compound & case & method & Al-N bond length of the newly formed bond in the product [Å] & C-Ga bond length of the newly formed bond in the product [Å] \\
\hline
clean GaN(10-10) & reaction Al(CH3)3(g) → Al(CH3)2* + CH3* (dissociative adsorption; Al(CH3)2 goes to the N atom and CH3 to the Ga atom) at two top atoms that surface each other across a trough (bare Ga and bare N), 1.32 nm² cell & r²SCAN+rVV10 & 1.89 & 2.00 \\